DFT results

crystal & case & functional & remark & result \\
\hline
gas-phase reaction CBr3 → CBr2 + Br & - & ωB97M(2)//PBE0-D3(BJ) & - & enthalpy of bond dissociation at 298 K 227.7 kJ mol⁻¹ \\
bilayer of α-In2Se3 (fourfold side up) on α-In2Se3 (fourfold side down) sliding from AbBcA BcAaB to AbBcA CaBbC stacking & sites lettered from the bottom, anions in capitals & r2SCAN+rVV10 & not checked against measurements; a change to the β form may be easier than sliding & sliding barrier (out of AbBcA BcAaB stacking) 24.57 meV per unit cell; sliding barrier per area (out of AbBcA BcAaB stacking) 1.749 meV/Å²; sliding barrier (out of AbBcA CaBbC stacking) 18.84 meV per unit cell \\